Formula	Case	Method	Remark	Reaction energy of the ligand's uptake [eV]
(01-12) face of α-AlF3 after addition of one AlF3 formula unit	reaction Al(hfac)2* + F* + Hhfac(g) → Al(hfac)3* + HF(g) at the added Al atom (originally bonded to 5 F), 1.92 nm² cell	r2SCAN+rVV10	not checked against measurements; a state may be metastable; crowded by its periodic images	-0.07
HfF4(100) slab	reaction Hf* + F* + CH3OH(g) → Hf(OCH3)* + HF(g) at a top Hf atom (originally bonded to 6 F), 1.52 nm² cell	ωB97M-V//r2SCAN+rVV10	not checked against measurements	-0.07
clean β-Ga2O3(010) surface	reaction Ga(hfac)* + Hhfac(g) → Ga(hfac)2* + H* (on O) at a top Ga atom (originally bonded to 3 O), 1.37 nm² cell	rev-vdW-DF2//r2SCAN+rVV10	not checked against measurements; a state may be metastable; crowded by its periodic images; the surface is metastable, as it has a lower form	-2.35
clean surface of amorphous Al2O3	reaction Al(OCH3)* + CH3OH(g) → Al(OCH3)2* + H* (on O) at a top Al atom (originally bonded to 3 O), 1.11 nm² cell	HSE06-D3(BJ)//r2SCAN+rVV10	not checked against measurements; one patch of a glass that a learned potential made	-2.45